Q: What does r2SCAN+rVV10 give for KPtPb2 (R-3m)?
A: The formation energy per atom is -0.3 eV atom⁻¹.

Q: What does HSE06 give for Ag2CaSiSe4 (I-42m)?
A: The formation energy per atom is -0.8 eV atom⁻¹.

Task: estimate the r2SCAN result for Al6PtMo (Pmn2_1, #31).
Answer: formation energy per atom -0.3 eV atom⁻¹

Q: What does r2SCAN give for Ir2ScNa3O9 (P-3m1, #164)?
A: The formation energy per atom is -1.6 eV atom⁻¹.